According to r²SCAN on HSE06 geometries, a Si-on-N antisite next to a H interstitial in beta-Si3N4 (space group P6_3/m, No. 176) (charge -1, spin 1/2, on the N site with 3 Si at a mean 1.74 Å, about C1 symmetry, nucleus: Si with 4 N at 1.71 to 1.74 Å, 4.75 Å from the atom with the most spin) (remark: this charge is never the stable one) has a Voronoi atomic spin population ρ of 0.009 electrons.
At the PBEsol on HSE06 geometries level, a substitutional Sb atom next to a N interstitial in c-Si (charge +1, spin 1/2, about Cs symmetry, nucleus: Si with 4 Si at 2.34 to 2.36 Å, 5.7 Å from the atom with the most spin, mean of 2 alike) (remark: sensitive to the k-mesh) shows a Voronoi atomic spin population ρ of 0.011 electrons.
At the hybrid DFT (HSE06) level, O on N's site next to a vacancy of N in Si2N2O (space group Cmc21) (charge +1, spin 1/2, about C1 symmetry, nucleus: Si with 1 O at 1.61 Å and 2 N at 1.70 to 1.72 Å, with the most spin) (remark: this charge is never the stable one) shows a Voronoi atomic spin population ρ of 0.284 electrons, an atomic s spin population ρ_s (PAW sphere) of 0.041 electrons, a N_p↑ − N_p↓ in the atom's PAW sphere of 0.093 electrons and an atomic d spin population ρ_d (PAW sphere) of 0.018 electrons.
At the hybrid DFT (HSE06) level, an O interstitial in rutile SnO2 (space group P4_2/mnm, No. 136) (charge +1, spin 1/2, about C1 symmetry, nucleus: Sn with 6 O at 2.06 to 2.07 Å, 4.27 Å from the atom with the most spin) shows a Voronoi atomic spin population ρ of 0.000 electrons.
According to hybrid DFT (HSE06), a vacancy on the O sublattice next to a H interstitial in quartz (SiO2) (space group P3_221, No. 154) (charge 0, spin 1/2, about C1 symmetry, nucleus: Si with 3 O at 1.62 to 1.64 Å, with the most spin) (remark: this charge is never the stable one) has a Voronoi atomic spin population ρ of 0.627 electrons, an atomic s spin population ρ_s (PAW sphere) of 0.126 electrons, a N_p↑ − N_p↓ in the atom's PAW sphere of 0.165 electrons and an atomic d spin population ρ_d (PAW sphere) of 0.020 electrons.
According to r²SCAN on HSE06 geometries, a vacancy on the In sublattice in ZB InP (charge -1, spin 1, about C2v symmetry, nucleus: In with 4 P at 2.51 to 2.59 Å, 4.91 Å from the atom with the most spin, mean of 2 alike) (remark: a lower, rearranged state exists; the ground state is unsure) has a Voronoi atomic spin population ρ of -0.001 electrons.
At the DD-PBE0 on HSE06 geometries level, a C-on-O substitution in polar orthorhombic HfO2 (space group Pca2_1, No. 29) (charge -1, spin 1/2, on the O site with 4 Hf at a mean 2.18 Å, about C1 symmetry, nucleus: Hf with 6 O at 2.04 to 2.28 Å and 1 C at 2.19 Å, 2.19 Å from the atom with the most spin) (remark: the electron may be partly the host's own) shows a Voronoi atomic spin population ρ of 0.058 electrons.
According to r²SCAN on HSE06 geometries, a Cu-on-Zr substitution in m-ZrO2 (charge +2, spin 3/2, about C1 symmetry, nucleus: Cu with 4 O at 1.80 to 1.84 Å, part of the defect, 1.84 Å from the atom with the most spin) (remark: a lower, rearranged state exists; the ground state is unsure) has a Voronoi atomic spin population ρ of 0.038 electrons.
At the r²SCAN on HSE06 geometries level, Mg on Si's site in 4H-SiC (space group P63mc) (4H polytype, charge -1, spin 1/2, on the quasi-cubic site of Si, about Cs symmetry, nucleus: C with 3 Si at 1.82 to 1.83 Å and 1 Mg at 2.08 Å, 3.45 Å from the atom with the most spin, mean of 2 alike) shows a Voronoi atomic spin population ρ of 0.071 electrons.
At the r²SCAN on HSE06 geometries level, Al on Ga's site next to a vacancy of Ga in wurtzite GaN (space group P63mc) (charge 0, spin 3/2, about Cs symmetry, nucleus: Ga with 4 N at 1.91 to 1.96 Å, 3.83 Å from the atom with the most spin, mean of 2 alike) shows a Voronoi atomic spin population ρ of -0.005 electrons.
At the PBEsol on HSE06 geometries level, a B-on-Si substitution in HfSiO4 (space group I4_1/amd, No. 141) (charge +1, spin 1, about C2v symmetry, nucleus: Hf with 8 O at 2.07 to 2.46 Å, 2.46 Å from the atom with the most spin) (remark: a lower, rearranged state exists; another electronic state than HSE06's) shows a Voronoi atomic spin population ρ of -0.002 electrons.